Calculated properties

crystal	symmetry	system	method	remark	result	measured
Li6NBr3	#225	-	SevenNet-0 (machine-learned potential)	without LO-TO splitting	highest zone-center phonon 579 cm⁻¹	-
Na6PBi	#166	+1.2% biaxial strain in the (0001) plane	GGA-PBEsol	-	energy relative to the unstrained cell 0.852 meV/atom; mean in-plane stress, positive in tension 0.704 GPa	-
CrTiCN	#8	-	GGA-PBEsol	-	magnetic moment 0.0 μB per atom	-
Gd3O4Br	Cmcm	-	PBE+U	-	largest spin moment on one atom 6.840 μB	-
AuBi2Sb2	#41	-	MACE-MPA-0 (machine-learned potential)	-	bulk modulus 56 GPa	-
Co3Ag3Ga2	#47	-	MACE-MPA-0 (machine-learned potential)	-	volume 15 Å³ per atom	-
Zn3InAlO6	#160	-	MACE-MPA-0 (machine-learned potential)	-	volume 12 Å³ per atom	-
cubic Laves phase HfZn2	-	-	rev-vdW-DF2	-	calculated band gap 0.0 eV	band gap 0 eV (cubic Laves, MgCu2 type, a metal, no gap)
In2Hf2O7	C2/m	-	r²SCAN	doubtful: it includes the strain energy of another functional's geometry	formation energy -2.8 eV per atom	-
orthorhombic LISe	-	-1% biaxial strain in the (010) plane	CHGNet 0.3.0 (machine-learned potential)	-	volume 27 Å³ per atom	-
ordered HfSe0.5Te1.5	#156	-	GGA-PBE	doubtful: it includes the strain energy of another functional's geometry	formation energy -0.8 eV per atom	-
LiFeNbO4	#74	-1.2% uniaxial strain along [100]	PET-OMat-S (machine-learned potential)	-	volume 12 Å³ per atom	-
SnSi4C5	R3m	-	SevenNet-l3i5+D3(BJ) (machine-learned potential)	without LO-TO splitting	highest zone-center phonon 910 cm⁻¹	-
Cr2WTa3C6	#143	-	SevenNet-0 (machine-learned potential)	-	formation energy 0.0 eV per atom	-
In2GaAsSb2	#156	-	optB86b-vdW	-	volume 31 Å³ per atom	-
Ge2BiSb3Te8	#8	at 1 GPa	r²SCAN	-	longest distance from Sb to its first shell of neighbours 3.261 Å; change in volume -2.996 %	-